Calculated properties

At the HSE06 on r2SCAN geometries level, a Ga atom (bonded to 4 O at 1.81 to 1.90 Å) in amorphous InGaZnO4 (cooled at 3 K/ps) (defect-free, quenched sample 3) (remark: such values missed their lab check; a learned potential made the glass) shows a ⁷¹Ga C_Q of 17.3 MHz.